DFT results

| Compound | Space group | System | Functional | Remark | Result |
|---|---|---|---|---|---|
| Ag₂NaS₄Sb | I4̄2m | (100) face, thickness t = 9.1 Å | LDA | - | IP 5.53 eV |
| Ga2AlN3 | Imm2 | (010) surface, 4.8 Å film | revPBE | doubtful: it includes the strain energy of another functional's geometry | γ_surf 1.79 J/m² |
| thortveitite-type O₇Si₂Y₂ | - | (110) face, thickness t = 10.8 Å | SevenNet-0+D3(BJ) (machine-learned potential) | - | γ_surf 1.22 J/m² |
| VW3 | Cmmm | (010) surface, 8.9 Å film | r²SCAN | - | γ_surf 3.42 J/m² |
| Li2NbBiO6 | R-3 | neutral Nb vacancy, 40-atom cell | GGA-PBEsol | - | mean outward relaxation of the nearest neighbours around the defect 0.140 Å; maximum atomic displacement in the host lattice 1.092 Å |
| NbP | I4₁md | neutral Liᵢ, 36-atom supercell, P-rich conditions | GGA-PBE | doubtful: it includes the strain energy of another functional's geometry | energy of formation 1.18 eV |
| Co₂MnP₂W | Pmn2₁ | - | GGA-PBE | - | net spin moment 0.53 μB per atom |
| As₂CaZn₂ | P3̄m1 | (112̄0) face, thickness t = 8.4 Å | GGA-PBE | - | IP 4.18 eV |
| CaZrCo4Si4 | C2/m | (010) surface, 5.7 Å film | MACE-MPA-0 (machine-learned potential) | - | γ_surf 1.98 J/m² |
| MgCd2Zn2Te5 | Cm | neutral Zn vacancy (site 1 of 2), 30-atom cell, from the pure elements | LDA | doubtful: it includes the strain energy of another functional's geometry | energy of formation 2.54 eV |
| GeO₄Zr | Cmmm | (010) face, thickness t = 10.0 Å | GGA-PBE | - | IP 6.81 eV |
| AlAsGa₃P₃ | R3m | neutral Vac_{Ga} (site 3 of 3), 32-atom host supercell | revPBE | doubtful | cell spin magnetic moment 1.009 μB |
| Sc6InAlN8 | Pmmm | C substituting for N (next to 1 Al and 5 Sc), 12.5% C | PBE0 | doubtful: a missing or small moment may come from starting with too little spin, or none | theoretical widest band gap in the vicinity of the Fermi level 0.364 eV; theoretical energy separation between the highest filled and lowest empty states 0.000 eV; cell spin magnetic moment 0.000 μB; maximum atom-resolved spin moment 0.000 μB |
| Mo₃Re | P4/mmm | - | LDA | - | density of states within about 0.4 eV of the Fermi energy 0.835 states/eV per atom; G_VRH 135.8 GPa; Young's modulus (Voigt–Reuss–Hill average) 357.6 GPa; C11 501.0 GPa; C12 242.4 GPa; C13 228.0 GPa |
| AgCu | R3̄m | (112̄0) face, thickness t = 6.9 Å | r²SCAN | - | average nearest-neighbor distance 2.590 Å; slab thickness between the outermost nuclei 5.634 Å; closest atom–atom distance 2.457 Å |
| MoNbS₂Se₂ | P3m1 | Sb_{Se} (next to 3 Mo), 1 out of 8 | MS2 | doubtful | density of states within about 0.4 eV of the Fermi energy 0.504 states/eV per atom |
| ordered Si₀.₅Ge₀.₅ | P3m1 | (112̄0) face, H-terminated 7.8 Å slab | GGA-PBEsol | - | CBM depth below vacuum 3.43 eV |
| ordered PbSe₀.₅Te₀.₅ | R3̄m | - | PET-OMAD-S (machine-learned potential) | - | volume per atom 30.9 A^3/atom |
| ordered W₀.₂₅Mo₀.₇₅S₂ | Pmm2 | neutral Moᵢ, 24-atom cell, μi = μi(pure element) | optB88-vdW | doubtful: it includes the strain energy of another functional's geometry | energy of formation 2.59 eV |
| Al₂BInP₄ | P3m1 | - | r²SCAN | - | theoretical widest band gap in the vicinity of the Fermi level 0.207 eV; theoretical energy separation between the highest filled and lowest empty states 0.207 eV |
| GeSiC | P3m1 | neutral Si-on-C antisite (next to 1 Ge and 3 Si), 24-atom cell, from the pure elements | PET-MAD-S 1.6 (machine-learned potential) | - | energy of formation 1.00 eV |
| 1T-NbS₂ | - | neutral Sᵢ, +1% biaxial strain in the (0001) plane, 27-atom supercell | r2SCAN+rVV10 | - | density of states within about 0.4 eV of the Fermi energy 0.348 states/eV per atom |
| BaPbS₂ | R3̄m | (112̄0) face, thickness t = 8.7 Å | GGA-PBE | doubtful: it includes the strain energy of another functional's geometry | γ_surf 0.44 J/m² |
| Ga₂S₄Zn | - | Cu_{Zn} in a sheet, 1 out of 4 | HSEsol | - | CBM depth below vacuum 4.90 eV |
| InAs | - | (110) film, about 11 Å thick, with Sb for the outermost As | GGA-PBEsol | - | average nearest-neighbor distance 2.642 Å; distance between the outermost atomic planes 9.604 Å; dNN between a substituted site and the rest of the film 2.753 Å |
| NiAsP | Pca21 | - | GGA-PBEsol | - | cell length a 5.551 Å; unit-cell parameter b 5.555 Å; unit cell dimension c 5.552 Å; ρ 6.386 g/cm3; average nearest-neighbor distance 2.273 Å; closest atom–atom distance 2.247 Å |
| TaMo4 | I4/m | (110) surface, 5.0 Å film | LDA | - | workfunction 4.16 eV |
| CuO₂Sn | P4mm | - | r2SCAN+D3(BJ) | - | density of states within about 0.2 eV of the Fermi energy 0.390 states/eV per atom; mean Fermi speed 3.754 10⁵ m/s |
| Al₃As₃Ga₂Sb₂ | R3m | (112̄0) face, thickness t = 4.2 Å | GGA-PBE | - | CBM depth below vacuum 3.72 eV |
| BrLiO₄ | - | Se_{Br} in a sheet, 1 out of 4 | HSE | - | IP 9.49 eV |
| GaAl5P3As3 | P3m1 | S substituting for P (site 1 of 3), 1 in 9 | r²SCAN | - | cell length a 3.944 Å; unit cell dimension c 19.21 Å; average distance from the dopant site to its 4 nearest neighbors 2.449 Å; volume change per atom -0.238 % |
| CaMgF4 | Cmmm | Ag substituting for Mg, 1 in 4 | revPBE+D3(BJ) | doubtful: it includes the strain energy of another functional's geometry | substitution energy 7.50 eV |